Computed values

r2SCAN+U+rVV10 predicts that Tl4Mg2FeCl11 (Amm2) has an atomic volume of 26.7 Å3/atom.

G0W0 with spin-orbit coupling gives BrO2Ta (No. 63) a calculated energy band gap of 3.66 eV.

DFT (r2SCAN) gives LuO3Ru (No. 62) a ΔE_f of -2.40 eV/atom.

DFT (r2SCAN) gives Cs2H6ScTl (No. 225) a mass density of 4.36 g/cc, an energy relative to competing phases of 106 meV/atom and an E_coh of 2.39 eV/atom.

r2SCAN+U predicts that NaCrSi2O6 (C2/c) (remark: the magnetic order is undecided) has a magnetisation μ_0M of 0.33 T and a min(E_non-FM) − E_FM of 0.0 meV per magnetic atom.

r2SCAN+D4 gives IrTeBr (P63mc) an atomic volume of 26.0 Å3/atom.

r2SCAN+rVV10 gives Ba3S4Sn (No. 160) a mass density of 4.36 g/cc, an energy relative to competing phases of 7 meV/atom and an E_coh of 4.79 eV/atom.

r2SCAN+U predicts that Li2MnNiO4 (No. 13) has a mass density of 4.73 g/cc.

DFT (r2SCAN) predicts that Ca4In2Te5 (No. 164) has a mass density of 4.75 g/cc, an energy relative to competing phases of 42 meV/atom and an E_coh of 3.67 eV/atom.

DFT (r2SCAN) predicts that BCSc (No. 194) has a mass density of 4.20 g/cc, an E_coh of 6.61 eV/atom and a density of states at the Fermi level of 0.12 per eV per atom.

DFT (r2SCAN) gives Ni4TeTi (No. 216) an atomic volume of 13.0 Å3/atom.

DFT-PBEsol predicts that CuGePa (No. 194) has a ΔE_f of -0.39 eV/atom.

r2SCAN+rVV10 gives HfSSe (No. 11) a ΔE_f of -1.67 eV/atom.

DFT-PBE predicts that AuCa2Ir (No. 225) has an atomic volume of 21.8 Å3/atom.

DFT (r2SCAN) predicts that Ga9Li8Sr2 (No. 146) has a ΔE_f of -0.37 eV/atom.

DFT-PBE predicts that MnScSi (No. 189) has a mass density of 4.53 g/cc, an energy relative to competing phases of 9 meV/atom, an E_coh of 4.81 eV/atom and a density of states at the Fermi level of 0.53 per eV per atom. Experiment gives it a density of 4.44 g/cm³ (Fe2P type, X-ray density, X-ray diffraction).